DFT results

Compound; Space group; Functional; Electronic part of the relative permittivity (εel); Frequency of the lowest Γ-point optical mode [cm^-1]; Highest zone-centre phonon wavenumber with the longitudinal-optical (LO) correction [cm^-1]; Mean wavenumber of the polar vibrational modes [cm^-1]
Sc2WO6 (scandium tungsten oxide); P212121, orthorhombic; DFT (PBEsol); 5.44; 61; 847; 171